DFT results

| Formula | Space group | Case | Method | Remark | ΔE_rxn per atom removed (overall reaction) [eV] |
|---|---|---|---|---|---|
| CoCl2 bulk | R-3m | etch reaction CoCl2(s) + CH3CN(g) → CoCl2(CH3CN)(g) | HSE06-D3(BJ)//r2SCAN+rVV10 | only r2SCAN+rVV10 has a lab check's verdict | 1.42 |
| NiCl2(10-14) with one added NiCl2 unit | - | reaction Ni* + 2 Cl* + TMEDA(g) → NiCl2(TMEDA)(g) (TMEDA = tetramethylethylenediamine) at the added Ni atom (originally bonded to 4 Cl), 1.44 nm² cell | rev-vdW-DF2//r2SCAN+rVV10 | not checked against measurements | -0.92 |
| α-AlF3(11-20) slab | - | reaction Al* + 3 F* + 3 SiCl4(g) → Al vacancy + AlCl3(g) + 3 SiFCl3(g) at a top Al atom (originally bonded to 5 F), 1.39 nm² slab cell | rev-vdW-DF2//r2SCAN+rVV10 | r2SCAN+rVV10 missed its lab check on which materials etch | 2.80 |
| bulk LiF | Fm-3m | etch reaction LiF(s) + H2(g) → LiH(g) + HF(g) | r2SCAN+rVV10 | - | 5.14 |
| LaF3(0001) | - | reaction La* + 3 F* + 2 Al(CH3)3(g) → La vacancy + LaF(CH3)2(g) + 2 AlF(CH3)2(g) at a top La atom (originally bonded to 9 F), 1.33 nm² cell | ωB97M-V//r2SCAN+rVV10 | r2SCAN+rVV10 missed its lab check on which materials etch | 7.96 |
| fluorinated (111) surface of cubic bixbyite Y2O3, 3.1 F atoms/nm² | - | reaction Y* + 3 F* + 3 Hacac(g) → Y vacancy + Y(acac)3(g) + 3 HF(g) at a top Y atom (originally bonded to 3 O and 3 F), 1.94 nm² slab cell | HSE06-D3(BJ)//r2SCAN+rVV10 | r2SCAN+rVV10 missed its lab check on which materials etch | 7.09 |
| HfF4(100) surface | - | reaction Hf* + 4 F* + CO(g) → Hf vacancy + HfF4(CO)(g) at a top Hf atom (originally bonded to 6 F), 1.52 nm² slab cell | ωB97M-V//r2SCAN+rVV10 | not checked against measurements | 3.37 |
| non-crystalline HfO2 with 6.7 F atoms per square nanometre | - | reaction Hf* + 4 F* + pyridine(g) → Hf vacancy + HfF4(py)(g) (py = pyridine) at a top Hf atom (originally bonded to 5 F and 1 O), 1.19 nm² slab cell | ωB97M-V//r2SCAN+rVV10 | not checked against measurements; one patch of a glass that a learned potential made; the surface is metastable, as it has a lower form | 3.30 |
| six-coordinated surface site of ScF3(100) | - | reaction Sc* + 3 F* + 2 Hacac(g) → Sc vacancy + ScF(acac)2(g) + 2 HF(g) at a top Sc atom (originally bonded to 6 F), 1.62 nm² slab cell | HSE06-D3(BJ)//r2SCAN+rVV10 | r2SCAN+rVV10 missed its lab check on which materials etch; includes a rearrangement of the surface; the vacancy's form may be peculiar to r2SCAN+rVV10 | 3.84 |
| bulk ZrF4 | C2/c | etch reaction ZrF4(s) + 3 HI(g) → ZrFI3(g) + 3 HF(g) | rev-vdW-DF2//r2SCAN+rVV10 | only r2SCAN+rVV10 has a lab check's verdict | 2.93 |
| (110) surface of molybdenum with one adatom | - | reaction Mo* + 2 Hacac(g) → Mo(acac)2(g) + H2(g) at the added Mo atom (originally bonded to 4 Mo), 1.75 nm² slab cell | RPBE//r2SCAN+rVV10 | not checked against measurements | 0.84 |
| fluorinated (110) face of rutile-phase SnO2 carrying 9.3 fluorine atoms per square nanometer | - | reaction Sn* + 4 F* + SiH4(g) → Sn vacancy + SnHF3(g) + SiH3F(g) at a top Sn atom (originally bonded to 5 O and 1 F), 1.29 nm² slab cell | HSE06-D3(BJ)//r2SCAN+rVV10 | r2SCAN+rVV10 missed its lab check on which materials etch; sensitive to the slab's thickness | 4.67 |
| YF3(010) surface | - | reaction Y* + 3 F* + SiCl4(g) → Y vacancy + YF2Cl(g) + SiFCl3(g) at a top Y atom (originally bonded to 8 F), 1.66 nm² slab cell | RPBE//r2SCAN+rVV10 | r2SCAN+rVV10 missed its lab check on which materials etch | 3.10 |
| pristine monoclinic HfO2(-111) | - | reaction Hf* + 4 CF3COOH(g) → Hf vacancy holding 4 H + Hf(CF3COO)4(g) at a top Hf atom (originally bonded to 6 O), 1.31 nm² slab cell | RPBE//r2SCAN+rVV10 | r2SCAN+rVV10 missed its lab check on which materials etch | -1.00 |
| InF3(01-12) surface | - | reaction In* + 3 F* + 3 HCl(g) → In vacancy + InCl3(g) + 3 HF(g) at a top In atom (originally bonded to 6 F), 1.17 nm² slab cell | r2SCAN+rVV10 | this method missed its lab check on which materials etch | 3.23 |
| MgCl2(10-14) surface | - | reaction Mg* + 2 Cl* + 2 iPrOH(g) → Mg vacancy + Mg(OiPr)2(g) + 2 HCl(g) at a top Mg atom (originally bonded to 5 Cl), 1.56 nm² slab cell | r2SCAN+rVV10 | this method missed its lab check on which materials etch | 5.13 |